First-principles data

compound & space group & case & theory & remark & result \\
\hline
gaseous PtCl2(PMe3)2 & - & - & PBE0-D3(BJ) & - & Pt-Cl bond length (central atom to ligand) 2.309 Å; Pt-P bond length (central atom to ligand) 2.292 Å; q$_{IAO}$ of the central Pt 0.33 e; QTAIM charge on the central Pt 0.21 e \\
ionizing electron–SiH$_2$(C$_2$H$_4$) collision producing SiH$_2$ + C$_2$H$_4$⁺ + 2e in the gas phase & - & - & PBE0-D3(BJ)//ωB97X-D3(BJ) & not checked against measurements & 0 K thermochemical threshold energy 12.37 eV \\
isolated neutral C–Na atom pair & - & head-on impact, CM-frame energies, lowest electronic state obtained & scalar-relativistic Hartree-Fock & not checked against measurements & r$_{min}$ at 1000 eV 0.2584 Å; r$_{min}$ at 3000 eV 0.1403 Å \\
gas-phase dissociation GaH(OiPr)⁻ → Ga(OiPr) + H⁻ & - & - & ωB97M-V//ωB97X-D3(BJ) & not checked against measurements & fragmentation energy at 0 K 1.83 eV \\
gas-phase reaction WCl(NMe2)5 → WCl(NMe2)4 + NMe2 & - & - & a collision-limit estimate on r2SCAN-D4//PBE0-D3(BJ) & not checked against measurements & log10(k∞,max/s⁻¹) at 200 °C -0.4; log10(k∞,max/s⁻¹) at 300 °C 3.3; log10(k∞,max/s⁻¹) at 400 °C 5.9 \\
gas-phase reaction AlCl2Br → AlClBr + Cl & - & - & a collision-limit estimate on CCSD(T)//PBE0-D3(BJ) & not checked against measurements & log10(k∞,max/s⁻¹) at 200 °C -35.5; log10(k∞,max/s⁻¹) at 300 °C -26.3; log10(k∞,max/s⁻¹) at 400 °C -19.9 \\
indium zinc oxide (amorphous, 1 In per 1 Zn) & - & Zn atom (bonded to 4 O; 3.55 Å from the defect) at an O vacancy holding one H (charge -1; as H on metal; the missing O was bonded to 2 In and 1 Zn; nearest metals In at 1.9 Å, Zn at 2.1 Å, In at 2.2 Å, In at 3.2 Å and Zn at 3.6 Å) & r2SCAN & not checked against measurements; a learned potential made the glass; the structure isn't a minimum in HSE06; it may ionize in a larger cell; metals trap two of the electrons, and in HSE06 such forms are almost never as stable as charge +1; without the cell's charged background, about 0.2 eV higher per unit of positive charge; with the core hole its sign may differ & initial-state ΔBE(Zn 1s) vs. the Zn mean in the defect-free film -0.23 eV; Zn 1s binding energy shift in the initial-state approximation, relative to the same atom without the defect 0.02 eV \\
missing O atom with F added, near the boundary of amorphous SiO$_2$ on amorphous InGaZnO$_4$ (model 2) & - & 6.6 Å into the a-InGaZnO$_4$ from interface 1 & r2SCAN & one site in one model; a nearby site is lower; a lower state of another sort isn't counted; a lower structure may be missing; not checked against measurements & binding energy with respect to atomic F (positive = exothermic binding) at E$_F$ = E$_V$ of amorphous InGaZnO$_4$ 4.84 eV; energy gain on capture of a free F atom (positive if bound), Fermi level at the centre of the a-InGaZnO$_4$ gap 5.59 eV \\
interstitial H near the interface of amorphous HfO2 on amorphous In3GaZn2O8 & - & 3.0 Å into the amorphous In3GaZn2O8 from interface 1, bonded to 1 O at charge +1, bonded to 1 Hf + 1 Zn at charge -1 & HISS & one site in one model; shallow levels aren't counted & stable charge state across the a-In$_3$GaZn$_2$O$_8$ band gap 1 e \\
monoclinic HfO2 & P21/c & Sn on Hf's site, charge -1, spin 1/2, about C1 symmetry, nucleus: O with 2 Hf at 2.01 to 2.10 Å and 1 Sn at 2.06 Å, 2.06 Å from the atom with the most spin & r2SCAN on HSE06 geometries & this charge is never the stable one & electric quadrupole interaction constant eQV_zz/h of O-17 -1.93 MHz; Voronoi atomic spin population ρ 0.060 electrons \\
Ni adatom on Ni-terminated δ-Ni2Si(100) & - & unreconstructed, termination with the lowest surface energy & r2SCAN & this method missed its lab check on pure metals' adatoms; a lower path may exist & diffusion barrier E$_m$ perpendicular to [010] 1.45 eV; ΔE$_f$ + ΔE$_m$ for diffusive transport perpendicular to [010], stoichiometric crystal at 300 °C 1.84 eV \\
HCN on N/Ru(0001) at an N precoverage of 5.9 atoms/nm² & - & slab cell with a surface area of 1.02 nm² & rev-vdW-DF2 & this method missed its lab check on clean surfaces & E$_{ad}$ (negative = bound) -1.21 eV; shift in adsorption energy vs. the clean surface (positive if weaker) 0.84 eV \\
alpha-alumina & - & point defect H$_{i}$, lowest-energy structure on the migration pathway & HSE06 & not checked against measurements & lowest principal value of the elastic dipole tensor for q = +1, E$_F$ = E$_{VBM}$ (positive = expansive) -0.8 eV; intermediate principal component of the defect elastic dipole in charge state +1, Fermi energy at the valence-band maximum, positive for a defect that expands the host 3.5 eV; largest principal value of the elastic dipole tensor in charge state +1 with the Fermi level at the VBM (positive for lattice expansion) 11.8 eV \\
4H-SiC(0001), with one OH on each top Si atom & - & etch step (*C)3Si(OH) + HF(g) + H2O(g) → (*C)3SiF + H2O(g) + H2O(g) (HF replacing OH, with H2O as the proton's relay), 0.98 nm² cell & transition-state theory on RPBE//r2SCAN+rVV10 & r2SCAN+rVV10 missed its lab check on barriers; on the hexagonally stacked one of this polytype's two terraces & decadic logarithm of the barrier-crossing rate constant in s⁻¹ from the adsorbed state at 25 °C -27.1; decadic logarithm of the barrier-crossing rate constant in s⁻¹ from the adsorbed state at 250 °C -10.9 \\
gas-phase reaction PH2(OEt) → PH + EtOH & - & - & r2SCAN-D4//PBE0-D3(BJ) & not checked against measurements; the products need a change of spin & enthalpy of activation at 298 K (one step) 254.2 kJ/mol \\
non-polar orthorhombic (Pbcn) HfO2 with Al on 12.5% of the cation sites and compensating vacancies on 3.12% of the O sites, with the dopants filling adjacent cation planes in turn, normal to the polar phase's a axis & - & unstrained Hf$_{28}$Al$_4$O$_{62}$ supercell & HSE06 on r2SCAN+rVV10 geometries & not checked against measurements & ΔE$_{HOMO}$ relative to the polar Pca2_1 phase, aligned at the anions -0.17 eV; conduction band minimum relative to that of the polar Pca21 phase (aligned at the anions) -0.15 eV \\
clean Cu(111) & - & reaction Co(CO)3(NO) → Co(CO)3* + NO*, supercell area 0.88 nm², p$_{gas}$ = 10 Pa & transition-state theory on rev-vdW-DF2//r2SCAN+rVV10 & this method missed its lab check on sticking probabilities; a structure isn't fully relaxed; with estimated vibrations & log10 of the first-order rate constant for reaction of the adsorbed species, in s⁻¹, at 250 °C 10.8 \\
the gas-phase dissociative electron attachment e⁻ + Si(OMe) → Si⁻ + OCH3 & - & - & PBE0-D3(BJ)//ωB97X-D3(BJ) & not checked against measurements & 0 K thermochemical threshold energy 2.93 eV \\
TiN(100), starting from the clean surface, with 2.8 N per nm² each exchanged for 3 F & - & reaction N(surface) + 3 HF(g) → 3 F(surface) + NH3(g), 0.71 nm² slab cell & rev-vdW-DF2//r2SCAN+rVV10 & not checked against measurements; a rebuilt layer, which a real surface needn't reach & mean energy of reaction for building up this coverage from zero -2.95 eV; average reaction energy from 1.4 per nm² to this coverage -2.84 eV \\
the transition state in the aqueous cleavage of the Ge-Ge bond of Ge(GeH3)2F-GeH3 (a cluster model of germanium) by HF & - & 3 further explicit waters, etchant at 1 mol/L, direct path with no adduct; at this point: Ge-F forms, Ge-Ge breaks and 4 H transfers & ωB97M-V/SMD//B3LYP-D4 & - & Wiberg bond index (WBI) for the Ge-Ge bond to the departing group 0.08; intrinsic atomic orbital partial charge on the central germanium atom 0.95 e; leaving-germanium IAO charge -0.25 e; Wiberg index of the developing Ge···F bond 0.54 \\
zinc-blende AlP & F-43m & Sn on Al's site, charge +1 & r2SCAN & - & off-center displacement of Sn 0.00 Å \\
B2(ads) → 2 B(ads) on mixed-terminated (Al/Co) CoAl(110) & - & - & harmonic transition-state theory on r2SCAN+rVV10//rev-vdW-DF2 & the same calculation in rev-vdW-DF2 missed its lab check on barriers; the saddle has no imaginary mode on a rigid slab; the energy of spin polarization is rev-vdW-DF2's; the slab's lower magnetic state isn't used & base-10 logarithm of the per-site reverse rate constant in s⁻¹ at 300 °C and unit coverages 2.2 \\
free-standing wurtzite (P6_3mc) AlN(10$\bar{1}$0) slab with 6 cation layers & - & biaxially strained by -2%, no adsorbates & LDA on r2SCAN+rVV10 geometries & not checked against measurements & surface energy per unit area (mean of both faces, relative to the equally strained crystal) 2.64 J/m²; energy relative to the bulk wurtzite (P63mc) phase without strain 422.5 meV per cation; energy of the equally strained crystal that it was cut from relative to the bulk wurtzite (P63mc) phase without strain 15.6 meV per cation; magnitude of the vacuum-level step across the film 0.00 eV \\
ligand-exchange equilibrium [Sb(OH)$_4$]⁻ + C$_2$H$_4$O$_2$ ⇌ [Sb(C$_2$H$_3$O$_2$)(OH)$_3$]⁻ + H$_2$O in water & - & ligand, in any protonation state: acetate & ωB97M-V/C-PCM//B3LYP-D4 with no outer waters & not checked against measurements, and ωB97M-V/SMD's mean absolute error on binding constants is 8.1 log units & log10(K$_{eq}$) at T = 25 °C 7.7 \\